Calculated properties

## amorphous InGaZnO4, O atom (bonded to 3 In and 1 Ga; 3.19 Å from the defect) at interstitial H (charge +1; as a hydroxyl; nearest metals Zn at 2.3 Å, Zn at 2.3 Å, Zn at 2.5 Å, In at 2.6 Å and Ga at 2.9 Å)
r²SCAN results
remark: not checked against measurements; a learned potential made the glass; without the cell's charged background, about 0.2 eV higher per unit of positive charge; with the core hole its sign may differ
initial-state ΔBE(O 1s) vs. the O mean in the defect-free film: 0.32 eV
O 1s BE shift (initial state only, same atom, defective minus pristine): 0.07 eV